germanium tetrafluoride in Cmce, without spin polarization by r2SCAN+rVV10 → calculated band-gap energy 5.0 eV
Y₆TiF₂₂ in P1̄ by r2SCAN+rVV10 → atomic volume 13 Å³ per atom
BaMnO₂ in C2/c by r2SCAN meta-GGA → highest magnetic moment on any atom 3.60 μB, μ_0M 0.00 T, lowest energy among non-FM spin configurations, referenced to FM -72 meV per magnetic atom
MgBeO₂ in R3̄m by HSE06 hybrid DFT → calculated band-gap energy 4.8 eV